Computed values

We ran HSE06 on the (10$\bar{1}$0) facet of HgCdTe$_2$ (mercury cadmium telluride) [P3m1, No. 156] (top layer CdTe, then HgTe, from the bulk band edges) and found that its ionization energy is 5.40 eV.
We ran r2SCAN on the (11$\bar{1}$) facet of Be$_2$Si$_2$As$_3$P [C2, No. 5] (top layer BeAs, then SiAs, from the bulk band edges) and found that its ionization energy is 5.41 eV.